## amorphous HfO2 with 6.7 OH per nm², reaction O-H* + HfCpCl3 → O-Hf(C5H5)Cl2* + HCl (HfCpCl3 = trichloro(cyclopentadienyl)hafnium) at a full inhibitor layer of butanethiol (bound by BuSH + OH* → C4H9S* + H2O; 3.3 per nm²), 1.19 nm² cell
ωB97M-V//r²SCAN+rVV10 results
remark: not checked against measurements; from a constrained structure, not a true saddle; one patch of a glass that a learned potential made
TS energy relative to separated reactants: -0.50 eV
surface reaction barrier starting from the adsorbed state: 1.07 eV
ΔE_TS = E_TS(with inhibitor) − E_TS(without inhibitor), best site on each surface: 0.67 eV

## pristine W(110), reaction MoOF4 → MoF4* + O* at a full inhibitor layer of butanethiol (bound by BuSH → C4H9S* + ½ H2; 6.1 per nm²), 1.48 nm² of surface per supercell
rev-vdW-DF2//r²SCAN+rVV10 results
remark: not checked against measurements; from a constrained structure, not a true saddle; the inhibitors move aside, over an unknown barrier; the top may be a constrained point on the way into the layer
TS energy relative to separated reactants: 1.00 eV
ΔE_TS = E_TS(with inhibitor) − E_TS(without inhibitor), best site on each surface: 4.59 eV